DFT results

Compound	Symmetry	Case	Theory	Remark	Result
TiPtSi	Pnma	(010) surface, 5.7 Å film	PBE	-	surface energy γ 2.22 J/m2
Al3BiO6	No. 146	substitutional Sn impurity at the Bi site, 1 of 4 replaced	PBE	-	energy of substitution 0.04 eV
O4RuTi	No. 113	(100) face, 7.0 Å thin film	PBE	-	DOS near E_F (about ±0.2 eV) 0.783 states/eV per atom
PdS6WZr	No. 8	2D form, 2-layer slab	PBE+D3(BJ)	doubtful	work function 5.86 eV